DD-RSH-CAM gives a substitutional manganese impurity at the tantalum site in B-Ta$_{2}$O$_{5}$ (space group C2/c) a nearest-neighbour Mn–O distance, charge state -1 of 1.79 angstrom, a Mn off-site displacement, q = -1 of 0.16 angstrom, a nearest-neighbour Mn–O distance, charge state -2 of 1.83 angstrom, a Mn off-site displacement, q = -2 of 0.10 angstrom, a nearest-neighbour Mn–O distance, charge state -3 of 2.02 angstrom and a Mn off-site displacement, q = -3 of 0.06 angstrom.
r2SCAN+rVV10 predicts that the etch step (*Ge)(*GeH)(*Si)Si(OH) + HF(g) + HF(g) → (*GeH)(*Si)SiF(OH) + *GeH + HF(g) (HF breaking the Si-Ge back bond, with a second HF as the proton's relay) on Si0.5Ge0.5(100), with OH on each dimer's Si and H on its Ge, on alternate sides of the row (at the Si that starts bonded to O at 1.66, Si at 2.36, Ge at 2.39 and Ge at 2.47 Å, whose 2.39 Å bond breaks, 1.22 nm² cell) (remark: one random arrangement of the alloy) has a ΔE$_{ZPE}$, adsorbed reactant to TS of -0.16 eV, a ZPE correction to E$_{TS}$ (referenced to the separated reactants) of 0.01 eV, a zero-point contribution to the pre-reaction co-adsorption energy of the two molecules of 0.17 eV and a zero-point energy correction to the reaction energy from separated reactants to separated products of 0.02 eV.
HSE06 gives CH at an sulfur site in freestanding monolayer 2H-MoS$_{2}$ (remark: such values missed their lab check) a (0/-) CTL above the VBM of 0.58 eV, a (0/-) CTL below the CBM of 1.64 eV and a (0/-1) transition level referenced to vacuum of -5.80 eV.
LAK on r2SCAN geometries predicts that an O atom (bonded to 1 In, 1 Ga and 1 Zn; 3.12 Å from the defect) at an O vacancy (charge +2; the missing O was bonded to 2 In, 1 Ga and 1 Zn; nearest metals Ga at 2.1 Å, In at 2.3 Å, Zn at 2.5 Å, In at 2.7 Å and Ga at 3.6 Å) in non-crystalline In–Ga–Zn oxide with [In]:[Ga]:[Zn] = 1:3:2 (remark: such values missed their lab check; a learned potential made the glass; includes a lasting rearrangement of the glass) has a nuclear quadrupole coupling constant C_Q of ¹⁷O of 4.63 MHz.